formula & space group & system & method & remark & integrated p spin density inside the atomic PAW sphere [electrons] \\
\hline
HfSiO₄ & I4₁/amd & Hᵢ-La_Hf associate, charge +2, spin 1, about C1 symmetry, nucleus: O with 1 Si at 1.65 Å and 1 Hf at 2.09 Å, with the most spin & hybrid DFT (HSE06) & the defect's images may have set the spin's place & 0.475 \\
4H-SiC & P6₃mc & O_C-C_Si associate, 4H polytype, charge +1, spin 1/2, on the hexagonal site of C and the quasi-cubic site of Si, about Cs symmetry, nucleus: O with 3 Si at 1.83 Å, part of the defect, 2.79 Å from the atom with the most spin & hybrid DFT (HSE06) & - & 0.005 \\
BN & F-43m & Mg on B's site, charge 0, spin 1/2, about C3v symmetry, nucleus: N with 4 B at 1.56 to 1.57 Å, 2.34 Å from the atom with the most spin, mean of 3 alike & hybrid DFT (HSE06) & - & 0.056 \\
rutile GeO₂ & P4₂/mnm & Ga_Ge-Al_Ge associate, charge -1, spin 1/2, about Cs symmetry, nucleus: O with 2 Ge at 1.86 to 1.88 Å and 1 Al at 1.88 Å, 2.6 Å from the atom with the most spin, mean of 2 alike & hybrid DFT (HSE06) & - & 0.027 \\
m-HfO₂ & - & Ti_Hf-S_O associate, charge +1, spin 1/2, on the O site with 3 Hf at a mean 2.08 Å, about C1 symmetry, nucleus: O with 2 Hf at 2.06 to 2.09 Å, 1 Ti at 2.19 Å and 1 S at 2.27 Å, 2.27 Å from the atom with the most spin & hybrid DFT (HSE06) & this charge is never the stable one & 0.270 \\
θ-Al₂O₃ & - & Hᵢ-N_O associate, charge -1, spin 1/2, on the O site with 3 Al at a mean 1.83 Å, about Cs symmetry, nucleus: O with 3 Al at 1.78 Å, 2.93 Å from the atom with the most spin & hybrid DFT (HSE06) & this charge is never the stable one & 0.039 \\
AlN & - & Zn_Al-Be_Al associate, charge -1, spin 1/2, about Cs symmetry, nucleus: N with 3 Al at 1.85 to 1.86 Å and 1 Zn at 1.96 Å, 3.32 Å from the atom with the most spin & hybrid DFT (HSE06) & - & 0.025 \\
monoclinic ZrO2 & P21/c & Pt on Zr's site, charge -3, spin 1/2, about C1 symmetry, nucleus: O with 2 Zr at 1.98 to 2.09 Å and 1 Pt at 2.02 Å, 2.02 Å from the atom with the most spin & hybrid DFT (HSE06) & this charge is never the stable one & 0.008 \\
ZnO & - & Na_Zn-Cu_Zn associate, charge -1, spin 1/2, about Cs symmetry, nucleus: O with 1 Cu at 1.86 Å, 2 Zn at 1.92 Å and 1 Na at 2.22 Å, 1.86 Å from the atom with the most spin & hybrid DFT (HSE06) & - & 0.085 \\
beta-Ga₂O₃ & - & Li_Ga-C_O associate, charge +1, spin 1/2, on the Ga site with 6 O at a mean 2.00 Å and the O site with 4 Ga at a mean 2.01 Å, about Cs symmetry, nucleus: O with 3 Ga at 1.83 to 1.88 Å, 2.62 Å from the atom with the most spin & hybrid DFT (HSE06) & this charge is never the stable one & 0.028 \\
anatase TiO₂ & - & vanadium-on-Ti substitution, charge -1, spin 1, about C2v symmetry, nucleus: O with 1 V at 1.93 Å and 2 Ti at 1.94 to 1.95 Å, 1.93 Å from the atom with the most spin & hybrid DFT (HSE06) & - & -0.017 \\
GaN & - & Be_Ga center, charge 0, spin 1/2, about C3v symmetry, nucleus: N with 1 Be at 1.71 Å and 3 Ga at 1.95 to 1.97 Å, 3.31 Å from the atom with the most spin, mean of 3 alike & hybrid DFT (HSE06) & - & 0.014 \\
MgO & - & Hg_Mg center, charge +1, spin 1/2, about D4h symmetry, nucleus: O with 5 Mg at 1.99 to 2.12 Å and 1 Hg at 2.29 Å, 2.29 Å from the atom with the most spin, mean of 2 alike & hybrid DFT (HSE06) & - & -0.014 \\
HfZrO₄ & Pc & Al_Zr-Al_Hf associate, polar orthorhombic phase, Hf and Zr in alternate (001) planes, charge -1, spin 1/2, about C1 symmetry, nucleus: O with 1 Al at 1.95 Å, 1 Hf at 2.04 Å and 1 Zr at 2.17 Å, 2.46 Å from the atom with the most spin & hybrid DFT (HSE06) & this charge is never the stable one & 0.085 \\
beta-Si₃N₄ & P6₃/m & Pb_Si center, charge -1, spin 1/2, about Cs symmetry, nucleus: N with 2 Si at 1.66 Å and 1 Pb at 2.13 Å, 2.13 Å from the atom with the most spin & hybrid DFT (HSE06) & this charge is never the stable one & 0.066 \\
antiferrodistortive SrTiO₃ & - & Co_Ti center, charge +1, spin 1, about C1 symmetry, nucleus: O with 1 Co at 1.76 Å, 1 Ti at 2.25 Å and 4 Sr at 2.68 to 2.81 Å, 1.76 Å from the atom with the most spin & hybrid DFT (HSE06) & a lower, rearranged state exists; some of the distortion may be the host's own & 0.207 \\
A-La₂O₃ & - & Zr_La-Si_La associate, charge +1, spin 1/2, about Cs symmetry, nucleus: O with 5 La at 2.45 to 2.89 Å, 3.31 Å from the atom with the most spin, mean of 2 alike & hybrid DFT (HSE06) & this charge is never the stable one & 0.006 \\
zircon-type ZrSiO₄ & - & Hᵢ-Al_Si associate, charge -1, spin 1/2, about C1 symmetry, nucleus: O with 1 H at 0.98 Å, 1 Al at 1.78 Å and 2 Zr at 2.25 to 2.35 Å, 2.25 Å from the atom with the most spin & hybrid DFT (HSE06) & this charge is never the stable one & -0.001 \\
bixbyite In₂O₃ & - & Mg_In-Mg_In associate, charge -1, spin 1/2, on the In site with 6 O at a mean 2.18 Å and the In site with 6 O at a mean 2.19 Å, about C1 symmetry, nucleus: O with 3 In at 2.14 to 2.20 Å and 1 Mg at 2.18 Å, 2.8 Å from the atom with the most spin & hybrid DFT (HSE06) & this charge is never the stable one & 0.036 \\
quartz (SiO₂) & P3₂21 & S_O-As_Si associate, charge 0, spin 1/2, about C1 symmetry, nucleus: O with 2 Si at 1.61 Å, 6.27 Å from the atom with the most spin & hybrid DFT (HSE06) & - & 0.007 \\